Simulation summary

Task: estimate the BEEF-vdW on rev-vdW-DF2 geometries result for an ordered monolayer of the phosphonic acid C6H2F5O3P (R-PO(OH)2 → RPO3H* + H*, R = pentafluorophenyl, H* on a surface anion) on clean monoclinic ZrO$_2$(-111) (2.25 molecules per nm², 1 per cell) (remark: this kind of calculation missed its lab check; such changes were mostly too negative; protons moved, so the layer isn't quite the equation's product).
Answer: work function shift ΔΦ on coating (vacuum-level step, excluding band bending) 0.28 eV

Task: estimate the rev-vdW-DF2 result for an ordered monolayer of the phosphonic acid C10H6F17O3P (R-PO(OH)2 → RPO3H* + ½ H2, R = 1H,1H,2H,2H-perfluorodecyl) on bare Pd(111) surface (2.54 molecules per nm², 1 per cell) (remark: this kind of calculation missed its lab check; r2SCAN+rVV10's magnetism here may be an artefact; such changes were mostly too negative; without spin, though the layer may be magnetic).
Answer: work function shift relative to the uncoated surface 0.44 eV

Task: estimate the BEEF-vdW on rev-vdW-DF2 geometries result for an ordered monolayer of the alcohol C4H10O (R-OH → RO* + ½ H2, R = butyl) on bare Rh(111) surface (4.6 molecules per nm², 2 per cell) (remark: this kind of calculation missed its lab check; such changes were mostly too negative).
Answer: work function shift relative to the uncoated surface -1.64 eV

Q: What does r2SCAN+rVV10 on rev-vdW-DF2 geometries give for an ordered monolayer of the aminosilane C16H34F3NSi (O-H* + R-SiMe2(NMe2) → O-SiMe2R* + HNMe2, R = 12,12,12-trifluorododecyl) on OH-covered (0001) face of α-Al$_2$O$_3$ bearing 15.3 bridging OH groups per square nanometre (2.56 molecules per nm², 2 per cell) (remark: this kind of calculation missed its lab check; such changes were mostly too negative)?
A: The work function shift ΔΦ on coating (vacuum-level step, excluding band bending) is 1.81 eV.

Task: estimate the optB88-vdW on rev-vdW-DF2 geometries result for an ordered monolayer of the phosphonic acid C10H6F17O3P (R-PO(OH)2 → RPO3* + H2, R = 1H,1H,2H,2H-perfluorodecyl) on bare Al(111) surface (3.63 molecules per nm², 1 per cell) (remark: this kind of calculation missed its lab check; such changes were mostly too negative; noisy by about 0.05 eV; a thicker slab binds a little more weakly).
Answer: work function shift relative to the uncoated surface 1.01 eV

Task: estimate the rev-vdW-DF2 result for an ordered monolayer of the phosphonic acid C18H39O3P (R-PO(OH)2 → RPO3* + H2, R = octadecyl) on bare Ir(111) (5.24 molecules per nm², 1 per cell) (remark: this kind of calculation missed its lab check; such changes were mostly too negative).
Answer: work function shift relative to the uncoated surface -2.06 eV

Task: estimate the r2SCAN+rVV10 on rev-vdW-DF2 geometries result for an ordered monolayer of the phosphonic acid C6H6F9O3P (R-PO(OH)2 → RPO3H* + H*, R = 1H,1H,2H,2H-perfluorohexyl, H* on a surface anion) on clean monoclinic HfO$_2$(001) (1.9 molecules per nm², 1 per cell) (remark: this kind of calculation missed its lab check; such changes were mostly too negative; the surface may rebuild to a lower form; protons moved, so the layer isn't quite the equation's product; includes a rearrangement of the surface).
Answer: work function shift ΔΦ on coating (vacuum-level step, excluding band bending) -1.02 eV

Task: estimate the optB88-vdW on rev-vdW-DF2 geometries result for an ordered monolayer of the carboxylic acid C7H5F9O2 (R-COOH → RCOO* + H*, R = 1H,1H,2H,2H-perfluorohexyl, H* on a surface anion) on bare GaN(10-10) (3.04 molecules per nm², 1 per cell) (remark: this kind of calculation missed its lab check; such changes were mostly too negative).
Answer: work function shift ΔΦ on coating (vacuum-level step, excluding band bending) 0.06 eV

Q: What does optB88-vdW on rev-vdW-DF2 geometries give for an ordered monolayer of the phosphonic acid C18H39O3P (R-PO(OH)2 → RPO3H* + ½ H2, R = octadecyl) on bare Pt(111) surface (5 molecules per nm², 1 per cell) (remark: this kind of calculation missed its lab check; such changes were mostly too negative; noisy by about 0.05 eV; includes a rearrangement of the surface)?
A: The work function shift relative to the uncoated surface is -2.28 eV.

Task: estimate the rev-vdW-DF2 result for an ordered monolayer of the phosphonic acid C6H7O3P (R-PO(OH)2 → RPO3* + H2, R = phenyl) on bare Ta(110) surface (3.72 molecules per nm², 2 per cell) (remark: this kind of calculation missed its lab check; such changes were mostly too negative).
Answer: work function shift relative to the uncoated surface -2.73 eV

Task: estimate the BEEF-vdW on rev-vdW-DF2 geometries result for an ordered monolayer of the phosphonic acid C11H25O4P (R-PO(OH)2 → RPO3H* + H*, R = 11-hydroxyundecyl, H* on a surface anion) on bare rutile TiO2(110) (3.49 molecules per nm², 2 per cell) (remark: this kind of calculation missed its lab check; sensitive to the slab's thickness; such changes were mostly too negative; protons moved, so the layer isn't quite the equation's product).
Answer: work function shift ΔΦ on coating (vacuum-level step, excluding band bending) -1.56 eV

Task: estimate the r2SCAN+rVV10 on rev-vdW-DF2 geometries result for an ordered monolayer of the sulfonic acid C8H18O3S (R-SO3H → RSO3* + H*, R = octyl, H* on a surface anion) on bare hexagonal La2O3(0001) (2.99 molecules per nm², 2 per cell) (remark: this kind of calculation missed its lab check; such changes were mostly too negative; includes a rearrangement of the surface).
Answer: work function shift ΔΦ on coating (vacuum-level step, excluding band bending) -0.31 eV

Task: estimate the BEEF-vdW on rev-vdW-DF2 geometries result for an ordered monolayer of the aminosilane C8H21NSi (O-H* + R-SiMe2(NMe2) → O-SiMe2R* + HNMe2, R = butyl) on hydroxylated rutile SnO2(110), with 4.7 terminal OH and 4.7 bridging OH per nm² (3.11 molecules per nm², 2 per cell) (remark: this kind of calculation missed its lab check; sensitive to the slab's thickness; such changes were mostly too negative).
Answer: work function shift ΔΦ on coating (vacuum-level step, excluding band bending) -0.40 eV

Q: What does rev-vdW-DF2 give for an ordered monolayer of the carboxylic acid C3H6O2 (R-COOH → RCOO* + ½ H2, R = ethyl) on bare Au(111) surface (5.49 molecules per nm², 2 per cell) (remark: this kind of calculation missed its lab check; such changes were mostly too negative; without the herringbone reconstruction)?
A: The work function shift relative to the uncoated surface is -0.90 eV.

Task: estimate the BEEF-vdW on rev-vdW-DF2 geometries result for an ordered monolayer of the thiol C6H6S (R-SH → RS* + ½ H2, R = phenyl) on bare Re(0001) surface (3.81 molecules per nm², 2 per cell) (remark: this kind of calculation missed its lab check; such changes were mostly too negative; a ring has leant over, and binds through its carbons).
Answer: work function shift relative to the uncoated surface -1.51 eV

Task: estimate the rev-vdW-DF2 result for an ordered monolayer of the phosphonic acid C11H23O3P (R-PO(OH)2 → RPO3H* + ½ H2, R = undec-10-enyl) on pristine NiAl(110) (4.33 molecules per nm², 1 per cell) (remark: this kind of calculation missed its lab check; such changes were mostly too negative).
Answer: work function shift relative to the uncoated surface -1.61 eV

Task: estimate the rev-vdW-DF2 result for an ordered monolayer of the carboxylic acid C5H10O2 (R-COOH → RCOO* + ½ H2, R = butyl) on bare β-Mo$_2$N-type tetragonal W$_2$N(001) (5.46 molecules per nm², 1 per cell) (remark: this kind of calculation missed its lab check; such changes were mostly too negative).
Answer: work function shift relative to the uncoated surface -1.58 eV

Task: estimate the BEEF-vdW on rev-vdW-DF2 geometries result for an ordered monolayer of the sulfonic acid C4H10O3S (R-SO3H → RSO3* + H*, R = butyl, H* on a surface anion) on pristine MgO(100) (3.79 molecules per nm², 1 per cell) (remark: this kind of calculation missed its lab check; such changes were mostly too negative).
Answer: work function shift ΔΦ on coating (vacuum-level step, excluding band bending) 1.99 eV

Task: estimate the rev-vdW-DF2 result for an ordered monolayer of the carboxylic acid C8H8O2 (R-COOH → RCOO* + ½ H2, R = benzyl) on bare Cu(111) surface (3.64 molecules per nm², 1 per cell) (remark: this kind of calculation missed its lab check; such changes were mostly too negative).
Answer: work function shift relative to the uncoated surface -0.65 eV

Q: What does r2SCAN+rVV10 on rev-vdW-DF2 geometries give for an ordered monolayer of the thiol C12H23F3S (R-SH → RS* + H*, R = 12,12,12-trifluorododecyl, H* on a surface anion) on pristine AlN(10-10) (3.24 molecules per nm², 1 per cell) (remark: this kind of calculation missed its lab check; such changes were mostly too negative)?
A: The work function shift ΔΦ on coating (vacuum-level step, excluding band bending) is 0.02 eV.

Q: What does BEEF-vdW on rev-vdW-DF2 geometries give for an ordered monolayer of the phosphonic acid C10H6F17O3P (R-PO(OH)2 → RPO3H* + ½ H2, R = 1H,1H,2H,2H-perfluorodecyl) on pristine RuAl(110) (3.19 molecules per nm², 2 per cell) (remark: this kind of calculation missed its lab check; r2SCAN+rVV10's magnetism here may be an artefact; such changes were mostly too negative)?
A: The work function shift relative to the uncoated surface is 0.02 eV.

Q: What does optB88-vdW on rev-vdW-DF2 geometries give for an ordered monolayer of the thiol C6H5F9S (R-SH → RS* + ½ H2, R = 1H,1H,2H,2H-perfluorohexyl) on pristine TiN(100) (3.2 molecules per nm², 2 per cell) (remark: this kind of calculation missed its lab check; such changes were mostly too negative; noisy by about 0.05 eV)?
A: The work function shift relative to the uncoated surface is 2.03 eV.

Q: What does optB88-vdW on rev-vdW-DF2 geometries give for an ordered monolayer of the sulfonic acid C8H18O3S (R-SO3H → RSO3* + H*, R = octyl, H* on a surface anion) on bare rutile GeO$_2$(110) (2.8 molecules per nm², 1 per cell) (remark: this kind of calculation missed its lab check; sensitive to the slab's thickness; such changes were mostly too negative)?
A: The work function shift ΔΦ on coating (vacuum-level step, excluding band bending) is -1.87 eV.

Q: What does BEEF-vdW on rev-vdW-DF2 geometries give for an ordered monolayer of the phosphonic acid C6H6F9O3P (R-PO(OH)2 → RPO3H* + ½ H2, R = 1H,1H,2H,2H-perfluorohexyl) on bare Ag(111) (3.47 molecules per nm², 1 per cell) (remark: this kind of calculation missed its lab check; such changes were mostly too negative)?
A: The work function shift relative to the uncoated surface is 1.41 eV.